Compound	Space group	System	Theory	Result	observed
1T-PtS$_{2}$	-	-	mBJ	calculated widest gap near the Fermi level 1.157 eV; calculated gap between filled and empty levels 1.157 eV	band gap = 0.95 eV
Mg-Fe-Sn compound Mg$_{2}$Fe$_{3}$Sn	#166	substitutional lead on the magnesium site, 1 in 8	DFT (PBEsol)	substitution energy 0.69 eV	-